- BaPd<sub>2</sub> in #191: PET-OMAD-S (machine-learned potential) incompressibility 61 GPa
- simple cubic Si, +0.75% biaxial strain in the (001) plane: DFT-LDA density of states within about 0.2 eV of the Fermi energy 0.433 states/eV per atom, Fermi-surface average of v<sub>F</sub> 13.13 10⁵ m/s
- Ti<sub>2</sub>PtAl<sub>3</sub> in #194, +3% biaxial strain in the (0001) plane: PBEsol+SOC density of states within about 0.4 eV of the Fermi energy 0.912 states/eV per atom, maximum atom-resolved spin moment 0.424 Bohr magnetons, magnitude of the largest atomic orbital magnetic moment 0.005 Bohr magnetons
- ordered CuGaSe<sub>0.5</sub>Te<sub>1.5</sub> in #8: r2SCAN meta-GGA energy difference ΔE with respect to the C2 ordered configuration 28.86 meV atom⁻¹
- In<sub>2</sub>BiS in #166: DFT-LDA cell volume per atom 25 Å³ per atom
- WFe<sub>2</sub>Ni in #123, +1.6% biaxial strain in the (001) plane: r2SCAN meta-GGA average in-plane stress (σ<sub>xx</sub> + σ<sub>yy</sub>)/2 (tensile > 0) 4.676 GPa
- Pb5S2SeTe2 in I4mm: BLYP reciprocal of the direction-averaged inverse hole effective mass 0.299 m_e
- Sc<sub>3</sub>SnN<sub>2</sub> in #194: GGA-PBEsol incompressibility 138 GPa
- PtTe in #194: DFT-LDA density of states within about 0.2 eV of the Fermi energy 0.560 states/eV per atom, Fermi-surface average of v<sub>F</sub> 6.571 10⁵ m/s
- FeCo<sub>4</sub>Pt<sub>6</sub>Mn in #25: HSE06 hybrid DFT (remark: doubtful: it relaxed to a cell whose proportions differ from the given one's by over 8%) calculated energy band gap 0.0 eV
- In<sub>2</sub>AlN<sub>3</sub> in #156, +1.5% uniaxial strain along [0001], other dimensions held: GGA-PBEsol (remark: doubtful: the gap is so narrow that the bands may be inverted) reciprocal of the direction-averaged inverse hole effective mass 0.170 m_e
- PbCd<sub>3</sub>Te<sub>4</sub> in #160: r2SCAN meta-GGA cell volume per atom 38 Å³ per atom